Simulation summary

| crystal | space group | system | method | lattice thermal conductivity κL in the c direction at 300 K from the phonon BTE with the r2SCAN functional [W m-1 K-1] |
|---|---|---|---|---|
| CuMgInTe₃ | C222₁, orthorhombic | temperature: 300 | r2SCAN meta-GGA | 7.38 |
| MgIn₂GeN₄ | Pmn2₁, orthorhombic | temperature: 300 | r2SCAN+rVV10 | 44.26 |
| Al2CS | R-3m | temperature: 300 | r2SCAN+rVV10 | 4.53 |